First-principles data

Cd3In2SiO8 in Cm, no. 8 was studied in DFT (PBE), where its enthalpy of formation equals -1.32 eV per atom.
HfSiN2O in Cc, no. 9 was studied in revPBE (remark: doubtful: it includes the strain energy of another functional's geometry), where its enthalpy of formation equals -1.60 eV per atom.
Within DFT-LDA, wurtzite MgSe in P63mc, no. 186 is found to have an enthalpy of formation of -1.18 eV per atom. In the lab, MgSe (phase not stated) shows a formation enthalpy of -272.9 kJ/mol.
CdSn5S6 in Cmm2 was studied in MACE-MPA-0 (machine-learned potential) (remark: doubtful: it includes the strain energy of another functional's geometry), where its enthalpy of formation equals -0.30 eV per atom.
Within WC, D019 Ti3Al (remark: doubtful: it includes the strain energy of another functional's geometry) is found to have an enthalpy of formation of -0.29 eV per atom. Measurements on it find a formation enthalpy of -23.5 kcal/mol (298 K).
Sr2CdGaBi4 in I-4m2 was studied in PET-OMAD-S (machine-learned potential), where its enthalpy of formation equals -0.47 eV per atom.
Within PET-OMAD-S (machine-learned potential), AgCd2CCl in Imma, no. 74 (ordered, space group Cm) is found to have an enthalpy of formation of 0.30 eV per atom.
WReSe2Te2 in P3m1, no. 156 was studied in rev-vdW-DF2, where its enthalpy of formation equals -0.08 eV per atom.
intermetallic NdNiPdAl3 in P63/mmc, no. 194 was studied in PET-OMat-S (machine-learned potential), where its enthalpy of formation equals -0.71 eV per atom.
Within DFT (PBE), RuMoWTiO8 in Pm, no. 6 (remark: doubtful: it includes the strain energy of another functional's geometry) is found to have an enthalpy of formation of -1.95 eV per atom.
Ta2Zr3C5 in P-6m2 was studied in revTPSS (remark: doubtful: it includes the strain energy of another functional's geometry), where its enthalpy of formation equals -0.28 eV per atom.
the strontium zirconium tin oxide Sr2ZrSnO6 in Amm2, no. 38 was studied in vdW-DF (remark: doubtful: it includes the strain energy of another functional's geometry), where its enthalpy of formation equals -2.88 eV per atom.
Within r²SCAN+rVV10, ordered ZrS1.6Se0.4 in P-3m1, no. 164 (remark: doubtful: it includes the strain energy of another functional's geometry) is found to have an enthalpy of formation of -1.80 eV per atom.
Within DFT (PBE), ordered Ga0.75In0.25N in Cm, no. 8 is found to have an enthalpy of formation of -0.25 eV per atom.
CdMnSSe in P3m1, no. 156 (ferromagnetic configuration) was studied in TPSS (remark: doubtful: it includes the strain energy of another functional's geometry), where its enthalpy of formation equals -0.54 eV per atom.
intermetallic RhNiAl2 in P4/mmm, no. 123 was studied in DFT (PBE), where its enthalpy of formation equals -0.85 eV per atom.
Within PBE+U, Y2MoCrO7 in Imma is found to have an enthalpy of formation of -3.06 eV per atom.
luzonite-type In0.25Ga0.75P was studied in PET-OMAD-S (machine-learned potential), where its enthalpy of formation equals -0.33 eV per atom.
HfSSe in P3m1 was studied in DFT (PBE) (remark: doubtful: it includes the strain energy of another functional's geometry), where its enthalpy of formation equals -1.44 eV per atom.
the tantalum zirconium titanium nitride TaZrTi2N4 in C2/m, no. 12 was studied in AM05 (remark: doubtful: it includes the strain energy of another functional's geometry), where its enthalpy of formation equals -1.62 eV per atom.
Within DFT (PBE), NaFeF3 in Cmcm is found to have an enthalpy of formation of -2.25 eV per atom.
InAl2BSb4 in R3m was studied in DFT (PBEsol) (remark: doubtful: it includes the strain energy of another functional's geometry), where its enthalpy of formation equals 0.19 eV per atom.
the indium copper sulfide InCuS in Pma2, no. 28 was studied in DFT (PBEsol) (remark: doubtful: it includes the strain energy of another functional's geometry), where its enthalpy of formation equals -0.03 eV per atom.
pyrochlore Lu2Ti2O7 in Fd-3m, no. 227 was studied in r2SCAN meta-GGA (remark: doubtful), where its enthalpy of formation equals -3.61 eV per atom.
the manganese copper fluoride Mn3CuF8 in P2/m, no. 10 was studied in DFT (PBEsol), where its enthalpy of formation equals -2.10 eV per atom.
Within TPSS, the indium gallium zinc oxide InGaZnO4 in R3m, no. 160 (remark: doubtful: it includes the strain energy of another functional's geometry) is found to have an enthalpy of formation of -1.67 eV per atom.
Ca2Mg3Si in R-3m was studied in PET-OMAD-S (machine-learned potential), where its enthalpy of formation equals -0.15 eV per atom.
HfZrCN in Pm was studied in DFT (PBE) (remark: doubtful: it includes the strain energy of another functional's geometry), where its enthalpy of formation equals -1.50 eV per atom.
Within DFT (PBE), ordered Mg0.25Cd0.25Zn0.5O in P3m1, no. 156 is found to have an enthalpy of formation of -1.61 eV per atom.
Within DFT (PBE), HgPb3STe3 in Pmm2 (remark: doubtful: it includes the strain energy of another functional's geometry) is found to have an enthalpy of formation of -0.30 eV per atom.
Within DFT-LDA, ZnSc2O4 in Fd-3m is found to have an enthalpy of formation of -3.29 eV per atom.
the cobalt platinum nickel silicide CoPt2NiSi4 in Pm, no. 6 was studied in DFT (PBEsol), where its enthalpy of formation equals -0.66 eV per atom.